Computed values

Q: What does r2SCAN+rVV10 with HSE06 band edges give for Se_Cd in ordered Cd0.5Zn0.5Se (Cm) (site 2a at 0 0 0)?
A: The unpaired electrons (charge +2) is 0.00, the unpaired electrons (charge +1) is 1, the unpaired electrons (charge 0) is 0.00, the unpaired electrons (charge -1) is 1 and the unpaired electrons (charge -2) is 0.00.

Task: estimate the HSE06 result for a (001) slab of HfS3 (P21/m) (outermost layer 2 S, subsurface Hf, from the bulk band edges).
Answer: electron affinity 4.6 eV